DFT results

With HISS, we obtain for an arsenic-for-silicon substitution (AsSi) in beta-Si$_{3}$N$_{4}$ (net spin 0 μB at charge -1 and 1 μB at charge -2) (remark: it has rearranged away from the named sites; one charge is never the lowest (negative U); such values missed their lab check) a vertical photoionization energy (electron release from charge -2) of 2.98 eV and a vertical emission energy if radiative (hole capture at charge -2) of 3.64 eV.
With r2SCAN on HSE06 geometries, we obtain for a phosphorus-for-aluminum substitution (PAl) in α-Al$_{2}$O$_{3}$ (charge -1, spin 1/2, about C3 symmetry, nucleus: Al with 6 O at 1.84 to 1.98 Å, 3.19 Å from the atom with the most spin, mean of 3 alike) (remark: the isotropic part lacks core polarization) an isotropic ²⁷Al hyperfine coupling a of 1.08 MHz and an axial ²⁷Al hyperfine coupling b (A∥ = a + 2b) of 0.66 MHz.
With r2SCAN on r2SCAN+rVV10 geometries, we obtain for the reaction Si-O + H2 → Si-H + H-O of one molecule with one Si-O bond in SiO$_{2}$ in the amorphous state (at the bond with the lowest transition state found) (remark: barely checked against measurements; a learned potential made the glass; probably about 0.2 eV too low, to judge by coupled cluster on molecules) an activation barrier (from the molecule's lowest state beside the bond) of 1.88 eV.
With RPBE//r2SCAN+rVV10, we obtain for the reaction NH2(g) + H* → NH3(g) (abstraction by a radical) at a surface Al atom on hydrogen-terminated AlN(0001) surface (H on three top atoms in four, 1.00 nm² cell) (remark: not checked against measurements) an adsorption energy before reaction (negative if bound) of -1.94 eV, a reaction energy (from the separated reactants to the separated products) of -1.26 eV, a reaction energy (from the separated reactants to the adsorbed products, before desorption) of -3.17 eV and a desorption energy of the gaseous product of 1.91 eV.